formula & space group & case & functional & spin moment at the Mo site [μ_B] \\
\hline
lacunar spinel GaMo4S8 & F-43m, cubic & at the r2SCAN geometry & r²SCAN with its own U and V & 0.37 \\